Calculated properties

r2SCAN meta-GGA predicts that NaGaSbH in P3m1 has an effective mass of electrons of 0.24 m0.

AM05 gives In3Ga2Bi2 in C2/m a DOS within ~0.2 eV of EF of 0.424 states/eV per atom.

rMS-RPBEl predicts that TaIr in P4/mmm has a DOS within ~0.2 eV of EF of 0.713 states/eV per atom and a mean Fermi speed of 6.532 10⁵ m/s.

r2SCAN meta-GGA predicts that Sc2InAlN4 in Cm has an effective mass of electrons of 0.53 m0.

PET-OMat-S (machine-learned potential) predicts that vacancy-ordered double perovskite cesium hexabromostannate(IV) in Fm-3m has a mean atomic volume of 39.8 Å3/atom.

TPSS predicts that CsAcSe2 in P63/mmc (+0.8% biaxial strain in the (11-20) plane) has a mean atomic volume of 39.6 Å3/atom.

r2SCAN meta-GGA predicts that SrRuCdH6 in R3m (remark: without LO-TO splitting) has a top zone-centre optical mode of 1879 cm^-1.

PBEsol+D3(BJ)+U predicts that Mg2EuAs2 in P-3m1 (-0.5% biaxial strain in the (0001) plane) has a mean atomic volume of 22.9 Å3/atom.

SCAN predicts that Cd2Mg2STe3 in P3m1 has an E_f of -0.82 eV/atom.

PET-MAD-S 1.6+D3(BJ) (machine-learned potential) predicts that Cs2ScLuS4 in P-3m1 (remark: without LO-TO splitting) has a top zone-centre optical mode of 344 cm^-1.

r2SCAN meta-GGA predicts that Hg2Zn3S2Te3 in Imm2 (+1% uniaxial strain along [100]) has a mean atomic volume of 27.3 Å3/atom.

HSE06 hybrid DFT predicts that SrBe2P2 in I4/mmm has an E_f of -0.80 eV/atom.

HSE06 hybrid DFT gives Ba4O3 in P-43m (+2.4% biaxial strain in the (111) plane) a theoretical minimum vertical band gap of 0.682 eV, a strain energy of 6.159 meV/atom and a half-trace of the in-plane stress tensor (compression negative) of 1.265 GPa.

MS1 predicts that AuCu in I41/amd (remark: doubtful: it includes the strain energy of another functional's geometry) has an E_f of -0.07 eV/atom. In the lab, AuCu (AuCu I, P4/mmm) shows a formation enthalpy of -17.9 kJ/mol (298 K).

r2SCAN meta-GGA gives MgTiPtCu in F-43m a crystallographic density Dx of 9.151 g/cm3, a ⟨dNN⟩ of 2.691 Å, a unit-cell parameter a of 6.215 Å and a mean bond length between the Cu site and its 8 nearest neighbours of 2.691 Å.

HISS predicts that ScIrGa2 in Cmcm has a theoretical bandgap of 0.00 eV.

DFT (PBEsol) predicts that Fe2RuCd3 in P4/mmm (remark: doubtful: the cell is unstable against strain in DFT) has an elastic tensor component C11 of 114.5 GPa, an elastic tensor component C12 of 145.8 GPa, an elastic tensor component C13 of 118.5 GPa, an elastic tensor component C33 of 196.0 GPa and an elastic tensor component C44 of 83.86 GPa.

TM gives WVIr2 in P4/mmm (remark: doubtful: the cell isn't fully relaxed) a DOS within ~0.2 eV of EF of 0.799 states/eV per atom and a mean Fermi speed of 4.693 10⁵ m/s.

r²SCAN+SOC gives ZrAgGa2 in P4/mmm (at 3 GPa) a DOS within ~0.2 eV of EF of 0.325 states/eV per atom and a mean Fermi speed of 6.842 10⁵ m/s.

DFT (PBEsol) predicts that SrCuBr4 in I4/mcm has a DOS within ~0.4 eV of EF of 0.362 states/eV per atom, an electron spin polarization in an energy window around EF of -2.31 % and a largest atomic spin magnetic moment of 0.211 Bohr magnetons.

HISS gives PbNbP2O8 in C2/m (on the lattice of BaNbP2O8) (remark: doubtful: a missing or small moment may come from starting with too little spin, or none) a DOS within ~0.4 eV of EF of 0.185 states/eV per atom.

DFT (PBEsol) gives MgZn4O5 in I-4 a directionally averaged hole effective mass (harmonic mean) of 0.572 m0, a Hill shear modulus of 40.47 GPa, a modulus of elasticity (Hill average) of 110.7 GPa, an elastic tensor component C11 of 181.7 GPa and an elastic tensor component C12 of 109.5 GPa.

r2SCAN meta-GGA gives PbHg2S3 in Cc (on the lattice of CdHg2S3) (remark: doubtful: a control may not isolate what it is meant to, or may not be quite as described) a theoretical bandgap of 1.67 eV.

OFR2 predicts that AlB2-type scandium diboride in P6/mmm (+3% uniaxial strain along [0001], other dimensions held) has a DOS within ~0.2 eV of EF of 0.319 states/eV per atom, a mean Fermi speed of 5.960 10⁵ m/s, a strain energy of 10.10 meV/atom and a uniaxial stress (+ tensile, − compressive) of 10.70 GPa.

rVV10 gives Ti3S2Se4 in P-3m1 (remark: without LO-TO splitting) a top zone-centre optical mode of 344 cm^-1.

r2SCAN meta-GGA predicts that MgZnSSe in R3m has a wavenumber of the lowest-lying optical phonon at the Brillouin zone centre (negative if imaginary) of 41.92 cm^-1, an ε∞ (isotropic average) of 4.918, an isotropically averaged refractive index n(λ → ∞) of 2.218 and a signed birefringence (nε − nω) of -0.043.

HSE06 hybrid DFT gives Zr5Mo in C2/m (+1.2% biaxial strain in the (001) plane) a DOS within ~0.2 eV of EF of 0.941 states/eV per atom, a strain energy of 3.606 meV/atom and a half-trace of the in-plane stress tensor (compression negative) of 2.097 GPa.

DFT (PBEsol) gives SiGe7 in I-42m a wavenumber of the lowest-lying optical phonon at the Brillouin zone centre (negative if imaginary) of 76.09 cm^-1.

SCAN predicts that Ti3Ru in Fm-3m has a DOS within ~0.2 eV of EF of 0.747 states/eV per atom, a mean Fermi speed of 4.090 10⁵ m/s, an electron spin polarization in an energy window around EF of -10.29 %, a largest atomic spin magnetic moment of 1.375 Bohr magnetons and an E − E(Immm) of 56.73 meV/atom.

DFT (PBEsol) predicts that AgSb2 in P-3m1 (on the lattice of CdSb2) has a theoretical bandgap of 0.00 eV.

PET-MAD-S 1.6 (machine-learned potential) predicts that Ga4In2As5Sb in P3m1 has an E_f of -0.33 eV/atom.

rVV10+SOC predicts that ZrV2S4Se2 in P-3m1 (-1.5% biaxial strain in the (0001) plane) has a magnetic moment of 0.22 μ_B/atom.